Computed values

[ωB97M-V//ωB97X-D3(BJ)] dissociative electron attachment to gas-phase CoHCl yielding Cl⁻ and CoH (remark: not checked against measurements): thermochemical onset at 0 K = 0.34 eV
[r2SCAN+rVV10//rev-vdW-DF2] surface reaction CCH₂CHC* + O* ⟶ CCHCHC* + OH* on the Ru(0001) slab (remark: the same calculation in rev-vdW-DF2 missed its lab check): activation barrier with respect to the separately adsorbed reactants = 1.75 eV
[HSE06 hybrid DFT] interstitial H in amorphous In-Ga-Zn oxide (In:Ga:Zn = 1:3:2), mean over samples, Fermi level at the conduction band minimum, against ½H2 (remark: a learned potential made the glass; the activation energy is too high, to judge by measurements): formation plus migration energy for long-range diffusion, from the lowest-energy site, charge state +1 = 0.66 eV
[transition-state theory on rev-vdW-DF2//r2SCAN+rVV10 (no better than guessing on published processes)] clean C54-TiSi₂(001) relative to a-SiO₂ with a surface coverage of 4.1 OH nm⁻², initial uptake of tetrakis(ethylmethylamido)hafnium with no inhibitor, precursor pressure of 10 Pa (remark: this method missed its lab check on sticking probabilities; first steps on ideal surfaces, not a film's selectivity; one patch of a glass that a learned potential made; the slab has a lower form; this approach missed its lab check on selectivity; uptake on SiO2 may be too high; uptake on TiSi2(001) may be too high): orders of magnitude in uptake-rate ratio, TiSi₂(001) over SiO₂, at 150 °C = 0.0, orders of magnitude in uptake-rate ratio, TiSi₂(001) over SiO₂, at 250 °C = 0.0, orders of magnitude in uptake-rate ratio, TiSi₂(001) over SiO₂, at 350 °C = 0.0
[r2SCAN+rVV10] gaseous bis(ethylcyclopentadienyl)ruthenium (Ru(EtCp)2), C atom (bonded to H, 2 C and Ru; the lower in binding energy of 2 such; one of 4 alike), one molecule in free space: C–H bond length = 1.08 Å, length of the C–C bond = 1.43 Å, C–Ru bond length = 2.18 Å
[transition-state theory on ωB97M-V//r2SCAN+rVV10] amorphous SiO₂ surface with an OH density of 4.1 nm⁻², dimethylbis(methylcyclopentadienyl)hafnium adsorbed on a full inhibitor layer of (dimethylamino)trimethylsilane (bound by SiMe3(NMe2) + H* → SiC3H9* + C2H7N; 2.8 per nm²), less one molecule per cell,, 1.45 nm² slab cell, gas phase at 10 Pa (remark: not checked against measurements; one patch of a glass that a learned potential made; the slab has a lower form; with estimated vibrations): log10 of the equilibrium site occupancy (fraction of sites) by the intact molecule at 250 °C, neglecting reactions = -6.3
[transition-state theory on HSE06-D3(BJ)//r2SCAN+rVV10] amorphous Al₂O₃ surface with an OH density of 7.2 nm⁻², MoF6 adsorbed on a full inhibitor layer of acetic acid (bound by AcOH + OH* → C2H3O2* + H2O; 5.4 per nm²), 1.11 nm² slab cell, gas phase at 10 Pa (remark: not checked against measurements; one patch of a glass that a learned potential made; the reference layer relaxed to a lower form; the slab has a lower form; with estimated vibrations): log10 of the equilibrium site occupancy (fraction of sites) by the intact molecule at 400 °C, neglecting reactions = -12.0
[r2SCAN+rVV10] (0001)-oriented β-Si₃N₄ with 6.0 NH₂ and 6.0 NH surface species per nm², gain peak (mostly the symmetric N-H stretch of hydrogen-bonded NH2 bonded to two Si) in the infrared difference spectrum (after less before, reacting groups only, field normal to the surface, 20 cm-1 line width) of the step N-MoCl4* + NH3 → N-MoCl3(NH2)* + HCl (earlier: MoCl5 binds at N-H and loses Cl as HCl; one surface proton had also moved), simulation cell of 1.5 nm² (remark: not checked against measurements; the product may have lower forms): integrated absorption intensity A gained per cell, as for one IR line of equal height = 200 km/mol
[r2SCAN meta-GGA] HfO2 (space group Pca21), N on O's site next to Ti on Hf's site, in its lowest form at each charge (remark: not checked against measurements): lowest principal value of the elastic dipole tensor for q = +1, E_F = E_VBM (positive = expansive) = -5.6 eV, middle eigenvalue of the elastic dipole tensor, charge state +1, E_F at the valence band maximum (positive for lattice expansion) = -0.9 eV, most positive principal value of the elastic dipole tensor for charge state +1, Fermi level pinned at the VBM (positive for an expansive defect) = 3.1 eV
[transition-state theory with Eckart tunneling on ωB97M-V//ωB97X-D3(BJ)] gas-phase ligand exchange Ru(acac)2(CO)2 + Si2H6 → RuH(acac)(CO)2 + CH3C(O)CHC(CH3)OSiH2SiH3, acac: acetylacetonate (remark: not checked against measurements; part of the path wasn't followed, so the barrier may be higher): log10 of the high-pressure-limit rate constant (cm³ molecule⁻¹ s⁻¹) at 100 °C = -29.3, log10 of the high-pressure-limit rate constant (cm³ molecule⁻¹ s⁻¹) at 200 °C = -26.2, log10 of the high-pressure-limit rate constant (cm³ molecule⁻¹ s⁻¹) at 300 °C = -24.2, log10 of the high-pressure-limit rate constant (cm³ molecule⁻¹ s⁻¹) at 400 °C = -22.7
[DLPNO-CCSD(T)/CBS//B3LYP-D4 plus ωB97M-V/SMD solvation] reaction Si(OH)₂F-OSiH₃ + HO₂⁻ (aq, Si-O cleavage, anion O-O bond kept, SiO₂ cluster model), associative pathway, 3 additional explicit waters, etchant concentration 1 mol/L (remark: this method missed its lab check): ΔG‡ at 25 °C (maximum rise in G from the reactants or any prior minimum) = 72.6 kJ/mol, log10 of the Eyring rate constant per bond (s⁻¹) at 25 °C and 1 M etchant = 0.1
[r2SCAN+rVV10//rev-vdW-DF2] surface reaction OSiO_ads → SiO_ads + O_ads on single-crystal Ir(211) (remark: the same calculation in rev-vdW-DF2 missed its lab check): activation energy (E_a) relative to the adsorbed reactant state = 1.53 eV